Formula	Symmetry	Method	Result
rhombohedral La₂PTe	R3m	r2SCAN+rVV10	absorptive part of the interband relative permittivity at 3 eV 6.5; absorptive part of the interband relative permittivity at 5 eV 7.5
tetragonal Ca₆ZnIn	I4/mmm	DFT-r2SCAN	absorptive part of the interband relative permittivity at 3 eV 4.4; absorptive part of the interband relative permittivity at 5 eV 3.4
LiPb2Br6	Pnnm	r2SCAN+rVV10	absorptive part of the interband relative permittivity at 3 eV 0.85; absorptive part of the interband relative permittivity at 5 eV 5.6
hexagonal V₂AlN	P6₃/mmc	DFT-r2SCAN	absorptive part of the interband relative permittivity at 3 eV 17; absorptive part of the interband relative permittivity at 5 eV 11
monoclinic Rh₂SnSb	P2₁/m	DFT-r2SCAN	absorptive part of the interband relative permittivity at 0.5 eV 9.1; absorptive part of the interband relative permittivity at 0.75 eV 16; absorptive part of the interband relative permittivity at 1 eV 21; absorptive part of the interband relative permittivity at 1.25 eV 24; absorptive part of the interband relative permittivity at 1.5 eV 24; absorptive part of the interband relative permittivity at 2 eV 22
LaMgIn2	P4/mmm	DFT-r2SCAN	absorptive part of the interband relative permittivity at 0.5 eV 29; absorptive part of the interband relative permittivity at 0.75 eV 25; absorptive part of the interband relative permittivity at 1 eV 27; absorptive part of the interband relative permittivity at 1.25 eV 44; absorptive part of the interband relative permittivity at 1.5 eV 49; absorptive part of the interband relative permittivity at 2 eV 21
tetragonal BaAu₂SnSb	I-4m2	r2SCAN+rVV10	absorptive part of the interband relative permittivity at 0.5 eV 104; absorptive part of the interband relative permittivity at 0.75 eV 57; absorptive part of the interband relative permittivity at 1 eV 36; absorptive part of the interband relative permittivity at 1.25 eV 20; absorptive part of the interband relative permittivity at 1.5 eV 15; absorptive part of the interband relative permittivity at 2 eV 9.2
orthorhombic La₄Y₃In₄	Immm	DFT-r2SCAN	absorptive part of the interband relative permittivity at 0.5 eV 58; absorptive part of the interband relative permittivity at 0.75 eV 38; absorptive part of the interband relative permittivity at 1 eV 31; absorptive part of the interband relative permittivity at 1.25 eV 30; absorptive part of the interband relative permittivity at 1.5 eV 26; absorptive part of the interband relative permittivity at 2 eV 20
rhombohedral Y₈PtGe₃Te₄	R-3m	r2SCAN+rVV10	absorptive part of the interband relative permittivity at 3 eV 10; absorptive part of the interband relative permittivity at 5 eV 9.6
tetragonal MnCo₅Al₄	P4/mmm	DFT-r2SCAN	absorptive part of the interband relative permittivity at 0.5 eV 36; absorptive part of the interband relative permittivity at 0.75 eV 37; absorptive part of the interband relative permittivity at 1 eV 28; absorptive part of the interband relative permittivity at 1.25 eV 28; absorptive part of the interband relative permittivity at 1.5 eV 21; absorptive part of the interband relative permittivity at 2 eV 14
tetragonal YCu₄In₆	I-42m	DFT-r2SCAN	absorptive part of the interband relative permittivity at 3 eV 11; absorptive part of the interband relative permittivity at 5 eV 4.6
monoclinic Ru₂Al₉	P2₁/c	DFT-r2SCAN	absorptive part of the interband relative permittivity at 3 eV 20; absorptive part of the interband relative permittivity at 5 eV 11